Calculated properties

At the DFT (PBEsol) level, Co2Ni2CuRu2 [Pm] shows an atomic volume of 11.5 A^3/atom.